Simulation summary

r2SCAN meta-GGA predicts that hexagonal HfSe (No. 194) has a R(450 nm) of 48 %, a R(550 nm) of 47 %, a R(633 nm) of 50 % and a R(650 nm) of 51 %.

r2SCAN meta-GGA gives tetragonal Y4Rh3Ga16 (No. 123) a formation energy of -0.69 eV atom⁻¹.

r2SCAN meta-GGA predicts that tetragonal LaCu2SnSb (No. 129) has a theoretical density of 7.82 g/cm3.

r2SCAN meta-GGA gives Eu3(SeO3)2Cl2 (C2) an electron density-of-states effective mass of 1.4 m₀, a 300 K effective density of conduction-band states N_C of 4.3e+19 per cm³, an energy of the next same-spin conduction band above the lowest conduction band of 0.54 eV, an opposite-spin CB edge relative to the overall CB minimum of 0.18 eV, a m*_DOS,h of 33 m₀ and a N_V (300 K) of 4.7e+21 per cm³.